| Formula | Space group | Theory | Remark | Result |
|---|---|---|---|---|
| Sc₄CPb₂ | I4/mmm | WC | - | volume 21.2 Å³ per atom |
| MoSbF6 | P-3 | DFT-PBEsol | not the ground state | largest spin moment on one atom 2.481 μB |